Calculations on W4Mo3N7 (space group P-6m2) (P-6m2 order with 7% unlike pairs) with PET-OMat-S (machine-learned potential) yield an energy relative to the P-6m2 order with 21% unlike pairs of 2.169 meV/atom.